As3 Ba1 Ge7 P9 in P1 by DFT (PBEsol) → energy of mixing from BaGe7P12 and BaGe7As12 in the R-3 structure 7.196 meV/atom